DFT results

At the r2SCAN level, AgMnPuO6 [P-31c, #163] shows a volume of 12.8 Å^3/atom.
According to r2SCAN, LaAgZnAl2 [I-4m2, #119] has a mean Bader atomic volume of lanthanum of 23.6 Å^3, a mean Bader atomic volume of silver of 26.2 Å^3, a mean Bader atomic volume of zinc of 21.4 Å^3 and a mean Bader atomic volume of aluminum of 16.5 Å^3.